Simulation summary

* Pt2Ni3Al5 in P4/mmm, (110) surface, 8.3 Å film: hybrid DFT (HSE06) work function 4.91 eV
* Mo1 S2 Se2 Ta1, nitrogen substituting for sulfur (next to 2 Mo and 1 Ta) in a sheet, substituted fraction x = 1/12: DFT-PBEsol (remark: doubtful: the cell isn't fully relaxed) work function 5.84 eV
* Ag4 Ni1 Sc5 (110) in P4/mmm, t_film = 4.6 Å: DFT (LDA) work function 3.08 eV
* Mo1 N2 V1 (11-20) in P-6m2, t_film = 4.2 Å: HSE12s work function 4.05 eV
* Pd2Te2SeS in P3m1, sheet, 1 layer: DFT (r2SCAN) (remark: doubtful) work function 6.11 eV
* Cd1 Sn4 Te5 (100) in I4/m, t_film = 19.7 Å: DFT-PBEsol work function 4.29 eV
* Ga1 Ir1 La1 Y1, (010)-oriented film, ca. 10 Å thick, in the ordered crystal's own setting: DFT (r2SCAN) work function 2.96 eV
* Zr2InN in R-3m, (11-20) surface, 8.1 Å film: HSE12s work function 3.37 eV
* Bi2 Ca1 Nb1 O8 (010) in Cmmm, t_film = 7.1 Å: mTASK work function 5.61 eV
* Pd4AgO8 in C2/m, (110) surface, 5.2 Å film: AM05 work function 6.18 eV
* Y3Co2Sn3 in C2/m, (010) surface, 8.6 Å film: hybrid DFT (HSE06) work function 4.32 eV
* Ag3 Al5 (010) in Cm, t_film = 5.8 Å: DFT (r2SCAN) work function 4.25 eV
* ordered Ba0.5Sr0.25Ca0.25 (11-20) in R3m, t_film = 4.2 Å: DFT-PBEsol work function 2.47 eV
* Cu1 Hf1 Ti1 (110) in P4/nmm, t_film = 10.8 Å: DFT-PBEsol work function 3.99 eV
* Au5 Hf3 (110) in P4/mmm, t_film = 12.4 Å: hybrid DFT (HSE06) work function 4.49 eV
* Ge2 La1 Ni2 Ti1 (11-20) in P-3m1, t_film = 4.1 Å: DFT-PBEsol work function 3.92 eV
* Ca3 Ga3 Ge2 Pd1 (10-10) in P-62m, t_film = 6.0 Å: MS-PBEl work function 3.20 eV
* Co1 Hf1 Nb1 Si2 (010) in C2/m, t_film = 7.6 Å: DFT (r2SCAN) work function 4.43 eV
* Co1 Mo1 Ni2 Si5 (100) in I-4m2, t_film = 7.5 Å: DFT (r2SCAN) work function 4.55 eV
* Ba1 Ga1 Pd1 (001) in P213, t_film = 10.2 Å: hybrid DFT (HSE06) work function 2.78 eV
* Co1 Ga2 Zr1 (001) in Cmcm, t_film = 9.5 Å: hybrid DFT (HSE06) work function 4.16 eV
* Al2 Mo1 Ti1 (010) in Imm2, t_film = 12.6 Å: DFT-PBEsol work function 4.39 eV
* Ir1 Mg1 O4 (001) in P21/c, t_film = 5.0 Å: DFT-PBEsol work function 5.73 eV
* Al3 Ni2 Rh1 (110) in P4/mmm, t_film = 12.3 Å: DFT-PBEsol work function 4.88 eV
* Ca2 Pd3 (100) in P4/mbm, t_film = 7.0 Å: DFT-PBEsol work function 3.18 eV
* Au5 Sr1 Zn1 (100) in I-4m2, t_film = 3.6 Å: hybrid DFT (HSE06) work function 4.69 eV
* C3 Hf1 Zr2 (10-10) in P-3m1, t_film = 11.4 Å: DFT (r2SCAN) work function 3.56 eV
* Ge1 Zr2 (001) in P4/nmm, t_film = 7.7 Å: hybrid DFT (HSE06) work function 2.92 eV
* SrMg3Cu in P21/m, (110) surface, 8.1 Å film: hybrid DFT (HSE06) work function 3.03 eV
* In1 Sr1 Zn2 (11-20) in R3m, t_film = 8.8 Å: hybrid DFT (HSE06) work function 3.50 eV
* Os1 Sb1 Ta1 (110) in F-43m, t_film = 10.9 Å: r²SCAN+SOC (remark: doubtful) work function 4.26 eV
* Al2 Ni1 Ti1 (001) in Cmcm, t_film = 6.2 Å: DFT-PBEsol work function 3.98 eV